Calculated properties

According to r2SCAN meta-GGA, AgBaCuO₂ [C2/c] has a density of 6.476 g/cm^3, an average nearest-neighbor distance of 2.032 Å, a lattice parameter along the a axis of 8.204 Å, a b-axis lattice constant of 8.177 Å, a lattice constant c of 6.484 Å and an angle β between the conventional lattice vectors a and c of 126.5 °.
At the rev-vdW-DF2 level, Ni₁₇PtSi₆ [C2] shows a density of states within about 0.4 eV of the Fermi energy of 0.774 states/eV per atom.
According to PBEsol+DMFT, IrPdTe₃(110) [Cmc2₁] (slab thickness = 8.0 Å) has a highest long-lived on-site d-electron moment in the paramagnetic (PM) phase of 0.040 μ_B, a max. d-shell μ_inst of 0.723 μ_B and a m*/m_band of 1.019.
At the r2SCAN+D3(BJ) level, substitutional P on the Se site (PSe) (site 5 of 5) in Ga₅In₃S₃Se₅ [P3m1] (substitution level 1/15) shows a lattice parameter along the a axis of 3.799 Å, a lattice constant c of 31.94 Å, an average distance from the impurity site to the 3 nearest atoms of 2.473 Å and a lattice volume change on a per-atom basis of -0.902 %.
At the r2SCAN meta-GGA level, Al₄Cu₇Ga(001) [P1̄] (slab thickness = 12.6 Å) shows an E_vac − E_F of 4.66 eV.
According to DFT-LDA, F₂OV [Pnn2] has a largest atomic spin magnetic moment of 1.115 μ_B.
According to r2SCAN meta-GGA, neutral antisite Al on the Ga sublattice (AlGa) (site 3 of 4) in ordered CaGa₂.₅Al₁.₅ [P4̄m2] (30-atom supercell, elemental reference states) has a formation energy E_f of 0.18 eV.
At the HISS level, Al₄Mo(110) [I4/m] (slab thickness = 9.3 Å) shows a calculated band-gap energy of 0.00 eV.
According to r2SCAN+rVV10, substitutional S on the Se site (SSe) in F₂Mn₂OSe₂Sr₂ [I4/mmm] (substitution level 1/8) (remark: doubtful: it includes the strain energy of another functional's geometry) has an energy of substitution of -0.32 eV.
At the DFT-LDA level, substitutional La on the Sc site (LaSc) (site 1 of 2) in Sc₃Te₄ [Cmmm] (substitution level 1/12) shows a density of states within about 0.4 eV of the Fermi energy of 0.417 states/eV per atom.
According to PET-MAD-S 1.6 (machine-learned potential), Sr2ZnPAs [P21/m] has an atomic volume of 27.8 A^3/atom.
At the DFT (PBEsol) level, BaCa₄Sr₈(100) [I4/m] (slab thickness = 22.1 Å) shows an E_vac − E_F of 2.59 eV.
According to DD-r2SCANH, As substituting for Se in antifluorite Na2Se [Fm-3m] (1 in 8) (remark: doubtful: the k-mesh, or the interpolation on it, may be too coarse) has a calculated largest E_g near the Fermi energy of 1.389 eV and a calculated energy of the lowest unoccupied state relative to the highest occupied state of 1.389 eV.
According to r2SCAN meta-GGA, CoNiSi₄ [Pmmn] has a lattice parameter along the a axis of 3.763 Å, a b-axis lattice constant of 5.337 Å and a lattice constant c of 7.550 Å.
At the r2SCAN meta-GGA level, AgAuBaGe₂ [I4̄m2] shows a density of states within about 0.2 eV of the Fermi energy of 0.345 states/eV per atom.
According to HSE06 hybrid DFT, a neutral Kr interstitial in NaGeP [P3m1] (72-atom cell, from the pure elements) (remark: doubtful: it includes the strain energy of another functional's geometry) has a formation energy E_f of 2.91 eV.
According to r2SCAN meta-GGA, Pt3Ag [I4/mmm] has a lattice parameter along the a axis of 3.965 Å and a lattice constant c of 7.962 Å.
At the DFT-LDA level, neutral antisite Pd on the Zr sublattice (PdZr) in Al₃Co₂PdZr₃ [P31m] (27-atom supercell, elemental reference states) (remark: doubtful: it includes the strain energy of another functional's geometry) shows a formation energy E_f of 1.37 eV.
According to r2SCAN meta-GGA, Al₄NiPtRu₂(112̄0) [R3̄m] (slab thickness = 4.2 Å) has an average nearest-neighbor distance of 2.527 Å, a slab thickness between the outermost nuclei of 2.227 Å and a shortest interatomic distance of 2.499 Å.
At the HSE06 hybrid DFT level, a neutral Sb vacancy defect (VSb) in Al₂GaInSb₄ [P4̄2m] (32-atom supercell, elemental reference states) (remark: doubtful: it includes the strain energy of another functional's geometry) shows a formation energy E_f of 0.60 eV.
According to HSE06+D3(BJ), a sheet of Ni5AsTe2 [I4/mmm] (1 layer) has a calculated band-gap energy of 0.00 eV.
According to MS1, Fe₂MnPt [I4/mmm] (remark: not the ground state) has a density of states within about 0.2 eV of the Fermi energy of 0.744 states/eV per atom, a Fermi velocity averaged over the Fermi surface of 3.841 10⁵ m/s, a spin polarisation in the vicinity of the Fermi level of -38.43 % and a largest atomic spin magnetic moment of 3.401 μ_B.
According to DFT-LDA, As₄CdGePbZn [I4̄] has a calculated band-gap energy of 0.00 eV.
Experiment gives GaSb (F-43m) a work function of 4 eV (single crystal, (100) face, p-type). According to HSEsol, GaSb(100) [I4̄m2] (slab thickness = 13.6 Å) has an E_vac − E_F of 4.40 eV.
At the r2SCAN meta-GGA level, substitutional C on the N site (CN) (next to 1 Ga and 3 In) in ordered In₀.₅Ga₀.₅N [R3m] (substitution level 1/14) shows a lattice parameter along the a axis of 3.359 Å, a lattice constant c of 16.70 Å, an average distance from the impurity site to the 4 nearest atoms of 2.085 Å and a lattice volume change on a per-atom basis of 0.662 %.
According to r2SCAN+D3(BJ)-ATM, Al₂NP [Pmc2₁] has an atomic volume of 14.6 A^3/atom.
According to r2SCAN meta-GGA, CuGaO₄Sn₂(100) [C2/m] (slab thickness = 16.9 Å) has a calculated E_g^dir of 1.491 eV.
According to r2SCAN meta-GGA, a neutral As vacancy in LaRu2SiAs [I4mm] (25-atom cell) has an average nearest-neighbor outward relaxation at the defect site of 0.003 Å and a maximum host-atom displacement Δr_max of 0.068 Å.
According to r2SCAN meta-GGA, Pd₁₃Rh₂(001) [P1̄] (slab thickness = 7.6 Å) has an E_vac − E_F of 4.68 eV.
At the r2SCAN+rVV10 level, KP₃Zn₄(112̄0) [R3̄m] (slab thickness = 4.0 Å) shows an electron affinity (EA) of 2.33 eV.
At the r2SCAN+SOC level, Mo₁₀Ta(100) [C2/m] (slab thickness = 11.2 Å) shows a density of states within about 0.2 eV of the Fermi energy of 0.717 states/eV per atom.
According to r2SCAN meta-GGA, a neutral Al vacancy defect (VAl) (next to 6 Al, 2 Nb and 4 Ti) in Al₁₀Nb₃Ti₃ [Cmmm] (32-atom supercell, elemental reference states) has a formation energy E_f of 2.70 eV.